DFT results

r²SCAN+rVV10 predicts that C24H34CoN2O10 (P-1) has a magnetisation of 0.059 T.
r2SCAN meta-GGA predicts that Hf₂Ni₆Ga (P-3m1, #164) has a states at the Fermi level per eV per atom of its element (Hf 5d) of 0.48, a states at the Fermi level per eV per atom of its element (Ni 3d) of 0.38, a states at the Fermi level per eV per atom of its element (Ga 4s) of 0.045 and a states at the Fermi level per eV per atom of its element (Ga 4p) of 0.23.
r²SCAN+rVV10 predicts that Cu₂MnSnTeSe₃ (Cm, #8) has a mean Bader basin volume (Cu) of 15.6 Å³, a mean Bader basin volume (Mn) of 15.8 Å³, a mean Bader basin volume (Sn) of 22.8 Å³, a mean Bader basin volume (Te) of 36.8 Å³ and a mean Bader basin volume (Se) of 30.1 Å³.
r2SCAN meta-GGA predicts that ScCo4Zn (F-43m) has a log moment slope with log volume of 0.83 and a hydrostatic bulk modulus of 153 GPa.